Calculated properties

According to r²SCAN, fergusonite YNbO4 has a net magnetization of 0.00 Bohr magnetons per atom.

According to r²SCAN, orthorhombic CaScVO4 (calcium scandium vanadium oxide) (Pnma) has a net magnetization of 0.00 Bohr magnetons per atom.

According to HSE06, Li2MnF3 (P4/mmm) has a net magnetization of 0.00 Bohr magnetons per atom.

According to r²SCAN+U, hexagonal FeAl2Rh3O9 (iron aluminum rhodium oxide) (P63/mmc) (remark: the magnetic order is undecided) has a net magnetization of 0.00 Bohr magnetons per atom.

At the r²SCAN level, Fe15Pd (Pm-3m) shows a net magnetization of 2.54 Bohr magnetons per atom.

According to r²SCANh, tetragonal Na3TaS4 (sodium tantalum sulfide) (P-421c) has a net magnetization of 0.00 Bohr magnetons per atom.

According to r²SCAN, rhombohedral CuAlMo2N4 (copper aluminum molybdenum nitride) (R-3m) has a net magnetization of 0.00 Bohr magnetons per atom.

At the r²SCAN level, monoclinic CaCuP4O12 (C2/c) shows a net magnetization of 0.00 Bohr magnetons per atom.

At the r²SCAN+rVV10 level, cubic HgGa6SiAs8 (F-43m) shows a net magnetization of 0.00 Bohr magnetons per atom.

At the r²SCAN level, tetragonal intermetallic Sc2Mn5 (I4/mmm) shows a net magnetization of 0.00 Bohr magnetons per atom.

According to r²SCAN, Ruddlesden-Popper Sr2ZrO4 (I4/mmm) has a net magnetization of 0.00 Bohr magnetons per atom.

At the r²SCAN level, monoclinic ordered Mg0.6Cd0.4O (P21/m) shows a net magnetization of 0.00 Bohr magnetons per atom.

According to r²SCAN+rVV10, orthorhombic Ag2CoGe2Te5 (Pca21) (remark: the magnetic order is undecided) has a net magnetization of 0.10 Bohr magnetons per atom.

According to r²SCAN, monoclinic intermetallic ScFe (P21/m) (remark: the magnetic order is undecided) has a net magnetization of 0.73 Bohr magnetons per atom.

At the r²SCAN level, orthorhombic Zr2RuIrB4 (zirconium ruthenium iridium boride) (Pmn21) shows a net magnetization of 0.00 Bohr magnetons per atom.

According to r²SCAN+U, NiTcO3 (R3c) has a net magnetization of 0.00 Bohr magnetons per atom.

According to r²SCAN, monoclinic Mn2SiO5 (C2/c) has a net magnetization of 0.00 Bohr magnetons per atom.

According to r²SCAN+rVV10, černýite (Cu2CdSnS4) has a net magnetization of 0.00 Bohr magnetons per atom.

According to r²SCAN+rVV10, triclinic Sc2Au3P4 (scandium gold phosphide) (P-1) has a net magnetization of 0.00 Bohr magnetons per atom.

According to r²SCAN, orthorhombic Ca2Co3RuGa3Ge (Pmm2) has a net magnetization of 0.00 Bohr magnetons per atom.

At the r²SCAN level, trigonal Li2NbN2F (P-3m1) shows a net magnetization of 0.00 Bohr magnetons per atom.

At the r²SCAN+rVV10 level, monoclinic CsPbVSe4 (cesium lead vanadium selenide) (P21/c) shows a net magnetization of 0.00 Bohr magnetons per atom.

At the r²SCAN level, monoclinic SrScSiBO6 (P21/c) shows a net magnetization of 0.00 Bohr magnetons per atom.

According to r²SCAN, Ag2AlO(BO3) (P21/c) has a net magnetization of 0.00 Bohr magnetons per atom.

At the r²SCAN level, LaCu5Si (P21/c) shows a net magnetization of 0.00 Bohr magnetons per atom.

According to r²SCAN, triclinic SrCaMoO5 (strontium calcium molybdenum oxide) (P-1) has a net magnetization of 0.00 Bohr magnetons per atom.

According to r²SCAN+rVV10, tetragonal AlSnAsO4 (P42/m) has a net magnetization of 0.00 Bohr magnetons per atom.

At the r²SCAN level, hexagonal intermetallic La2Co4Al (P-6m2) (remark: the magnetic order is undecided) shows a net magnetization of 0.00 Bohr magnetons per atom.

At the r²SCAN level, tetragonal CoPaO4 (cobalt protactinium oxide) (I41/amd) shows a net magnetization of 0.00 Bohr magnetons per atom.

At the r²SCAN+rVV10 level, rhombohedral Cu4AlP2 (copper aluminum phosphide) (R-3m) shows a net magnetization of 0.00 Bohr magnetons per atom.

According to r²SCAN+rVV10, orthorhombic Ti2TaS5 (titanium tantalum sulfide) (Cmcm) has a net magnetization of 0.00 Bohr magnetons per atom.

At the r²SCAN level, tetragonal SnF4 (tin fluoride) (I4/mmm) shows a net magnetization of 0.00 Bohr magnetons per atom.